DFT results

compound, space group, system, theory, mean Fermi velocity [×10⁵ m/s]
BaIr2In9, P6/mmm, r2SCAN structure, PBEsol, 6.55